DFT results

[PET-OMat-S+D3(BJ) (machine-learned potential)] trigonal W2Mo2S3Se5 (P3m1), neutral W-on-Mo antisite defect (next to 3 S and 3 Se), pure-element reservoirs, 36-atom supercell: defect formation energy = 0.30 eV
[MACE-MPA-0 (machine-learned potential)] rhombohedral GaAl5N6 (R3), neutral interstitial H atom, pure-element reservoirs, 48-atom supercell: defect formation energy = 1.54 eV
[MACE-MPA-0 (machine-learned potential)] monoclinic zirconia (C2/m), neutral vacancy on the O sublattice (site 2 of 4), supercell of 36 atoms, under oxygen-rich conditions: defect formation energy = 5.57 eV
[r²SCAN] rhombohedral gallium(II) sulfide (R-3m), neutral interstitial F atom, (0001) biaxial strain ε = +2.4%, 64-atom cell, S-rich limit (remark: doubtful: it includes the strain energy of another functional's geometry): defect formation energy = -2.18 eV
[r²SCAN] rhombohedral ordered Zr0.5Ti0.5N (R-3m), neutral Zr-on-Ti antisite defect, pure-element reservoirs, 28-atom supercell: defect formation energy = 0.09 eV
[DFT-LDA] Sc3Al2GaN6 (R3), neutral N vacancy (site 2 of 4), 24-atom cell, from the pure elements (remark: doubtful: it includes the strain energy of another functional's geometry): defect formation energy = 5.06 eV
[revTPSS] trigonal SnSi5Ge6 (P3m1), neutral vacancy on the Ge sublattice (site 4 of 6), pure-element reservoirs, 36-atom supercell (remark: doubtful: it includes the strain energy of another functional's geometry): defect formation energy = 2.69 eV
[r²SCAN] Hf2CN (P-3m1), neutral C-on-N antisite, 36-atom cell, from the pure elements: defect formation energy = 2.15 eV
[r2SCAN+D3(BJ)] trigonal TiMoS3Se (P3m1), neutral vacancy on the Se sublattice, pure-element reservoirs, 24-atom supercell: defect formation energy = 1.22 eV
[GGA-PBEsol] trigonal InGa4AlN6 (P3m1), neutral vacancy on the Ga sublattice (site 4 of 4), pure-element reservoirs, 36-atom supercell: defect formation energy = 7.60 eV
[r²SCAN] Mo3Re (P4/mmm), neutral Mo vacancy (next to 8 Mo), 32-atom cell, Re-rich: defect formation energy = 2.32 eV
[SevenNet-l3i5 (machine-learned potential)] Be2Zn3S4Se (R3m), neutral S vacancy (site 4 of 4), 40-atom cell, from the pure elements: defect formation energy = 3.72 eV